Computed values

Within optB86b-vdW, the (100) SrPdAl3 surface (space group I4mm, no. 107) (6.5 Å thick layer) (remark: doubtful) is found to have a near-Fermi-level density of states (DOS, window half-width ≈ 0.2 eV) of 0.509 states/eV per atom.

Within hybrid DFT (HSE06), the (110) ZrRh5In4 surface (space group P4/mmm, no. 123) (6.9 Å thick layer) is found to have a near-Fermi-level density of states (DOS, window half-width ≈ 0.2 eV) of 0.436 states/eV per atom.

Within r2SCAN+D3(BJ), the (110) ScAgCuIn surface (space group F-43m, no. 216) (6.9 Å thick layer) is found to have a near-Fermi-level density of states (DOS, window half-width ≈ 0.2 eV) of 0.636 states/eV per atom.

A (11-20)-cut slab of Ba3Au (t ≈ 14 Å, outermost Au atoms replaced with Cu) was studied in hybrid DFT (HSE06), where its near-Fermi-level density of states (DOS, window half-width ≈ 0.2 eV) equals 1.093 states/eV per atom.